## Co(0001) under 1.5% of biaxial tension
RPBE results
εd − EF of surface-layer Co: -1.34 eV